First-principles data

Calculations on NiGe2 [Pnnm] with SevenNet-0 (machine-learned potential) yield a Θ_D (elastic) of 237.0 K.
With PET-MAD-S 1.6 (machine-learned potential), we obtain for ZrTaV4 [F-43m] (1 + 1 superlattice) a Θ_D (elastic) of 303.4 K.